Computed values

Crystal	Symmetry	Theory	Calculated E_gap [eV]	expt.
Mg2CdOsO6	R3	HSE	0.7	-
C15H11IO2S	P-1	HSE	3.5	-
Rb2KLuI6	Fm-3m	HSE	4.4	-
Cs2Li2Te4Zr	C222	HSE	2.4	-
ScAl2CON	R-3m	GW (G0W0@r²SCAN)	1.4	-
beta-CsSb	-	HSE	1.1	CsSb (P212121): band gap 0.8 eV
Sr3Ga3Ge2NbO14	P321	HSE	5.2	-
TlPb2NpO8	Cmmm	r²SCAN	0.0	-
Fe2MnPd9	P4/mmm	r²SCAN	0.0	-
AsNSr3	P21/m	HSE	1.1	-
C10H8Br2CdN2	Pban	r²SCAN+rVV10	2.5	-
CaHgO2	R-3m	HSE	3.8	-